Computed values

DFT (r2SCAN) run on Al3InAsBi3 (Pmm2, No. 25) finished: ΔEf = -0.12 eV atom⁻¹
DFT-PBEsol run on intermetallic RhCu4Al3 (P3m1, No. 156) finished: density of electronic states g(E) within roughly 0.2 eV on either side of the Fermi level = 0.358 states/eV per atom, Hill shear modulus = 51.16 GPa, E_Hill = 136.7 GPa, single-crystal elastic constant C11 = 206.2 GPa, single-crystal elastic constant C12 = 101.3 GPa, single-crystal elastic constant C13 = 96.15 GPa
DFT (r2SCAN) run on Cu2Au2SnPbO4 (C2, No. 5) finished: frequency of the lowest Γ-point optical mode (negative values denote imaginary frequencies) = 27.54 cm-1
DFT-PBEsol run on rubidium sodium lithium selenide Rb2NaLiSe2 (P-4m2, No. 115) finished: CBM effective mass = 0.24 m0
MACE-MPA-0 (machine-learned potential) run on intermetallic RhCuAl2 (P4/mmm, No. 123) finished: cell volume per atom = 13.3 Å3/atom
rVV10 run on WMo2S4Te2 (Cm, No. 8) (remark: without LO-TO splitting) finished: highest-frequency Γ mode without LO–TO splitting = 402 cm-1
BLYP run on magnesium zinc selenide Mg3ZnSe4 (R-3m, No. 166), at 10 gigapascals finished: theoretical minimum direct energy gap = 1.349 eV
DFT-PBEsol run on AlB2-type YB2 finished: electrical resistivity at 300 K = 12.7 micro-ohm cm; vs experiment: resistivity = 39 μΩ cm (298 K)